At the PBEsol on HSE06 geometries level, the H–Zr complex (H_i–Zr_Al) in wurtzite aluminium nitride (charge +1, spin 1/2, about Cs symmetry, nucleus: Al with 4 N at 1.88 to 1.90 Å, 4.06 Å from the atom with the most spin) (remark: this charge is never the stable one; the isotropic part lacks core polarization) shows a ²⁷Al isotropic hyperfine coupling constant of 22.0 MHz and a ²⁷Al dipolar hyperfine coupling b (A∥ = a_iso + 2b) of 2.23 MHz.
According to PBEsol on HSE06 geometries, interstitial Ag (Ag_i) in sapphire (aluminium oxide) (charge +2, spin 1/2, about Ci symmetry, nucleus: Al with 6 O at 1.80 to 2.10 Å, 2.87 Å from the atom with the most spin, mean of 2 alike) (remark: the isotropic part lacks core polarization) has a ²⁷Al isotropic hyperfine coupling constant of -3.37 MHz and a ²⁷Al dipolar hyperfine coupling b (A∥ = a_iso + 2b) of 0.43 MHz.